Calculated properties

6H-SiC (space group P63mc), started as P63mc (form 1) / MEAM (force field) / energy difference ΔE with respect to the R3m phase 0.52 meV per atom